compound & symmetry & system & functional & result \\
\hline
Hf3Zn3N & Fd-3m & B substituting for N, 1 in 4 & r2SCAN meta-GGA & lattice parameter a 12.00 angstrom; average distance from the dopant site to its 6 nearest neighbors 2.291 angstrom; change in cell volume per atom 1.449 % \\
tetragonal barium titanate & - & Rb at the Ba position, on 1 of 8 sublattice sites & r2SCAN meta-GGA & lattice parameter a 3.964 angstrom; average distance from the dopant site to its 12 nearest neighbors 2.893 angstrom; change in cell volume per atom 1.023 % \\
delafossite CoO$_2$Pd & R-3m, no. 166 & Na at the Co position, on 1 of 7 sublattice sites & r2SCAN meta-GGA & lattice parameter a 2.852 angstrom; c 17.77 angstrom; average distance from the dopant site to its 6 nearest neighbors 2.100 angstrom; change in cell volume per atom 1.979 % \\
Ta$_5$Si$_3$ (pentatantalum trisilicide) & Fmmm, no. 69 & Sb at the Ta position (4-fold site), on 1 of 20 sublattice sites & r2SCAN meta-GGA & lattice parameter a 9.260 angstrom; b-axis lattice constant 9.264 angstrom; c 11.84 angstrom; average distance from the dopant site to its 4 nearest neighbors 2.626 angstrom; change in cell volume per atom 0.532 % \\